DFT results

Mn_Ni at the CSL interface between NiAl(110) and bcc Ta(110), one solute atom per 0.70 nm², matched at 2:3 surface cells, rotated by 0°, Ta strained by 0.1% and 0.1% / r²SCAN (remark: not checked against measurements; an idealized interface, with no sites tried inside the Ta; the conductor would break within itself first) / free-surface segregation energy from a substitutional site in bulk NiAl (negative if bound) (solute on the NiAl fracture surface): -0.61 eV
Ru-for-Al substitution at the CSL interface of NiAl(110) and WC-type TaN(0001) (Ta-terminated), one solute atom per 1.51 nm², matched at 13:20 surface cells, rotated by 16.1°, TaN strained by 1.5% and -0.6% / r²SCAN (remark: not checked against measurements; an idealized interface, with no sites tried inside the TaN; the host has moments that may be an artifact; the conductor would break within itself first) / free-surface segregation energy from a substitutional site in bulk NiAl (negative if bound) (solute on the TaN fracture surface): 0.08 eV
substitutional Cu on Al sites at the NiAl(110)/3C-SiC(111) interface (Si-terminated SiC), one solute atom per 1.16 nm², matched at 10:14 surface cells, rotated by 10.9°, SiC strained by 1.4% and -0.6% / r²SCAN (remark: not checked against measurements; an idealized interface, with no sites tried inside the SiC) / free-surface segregation energy from a substitutional site in bulk NiAl (negative if bound) (solute on the NiAl fracture surface): 0.10 eV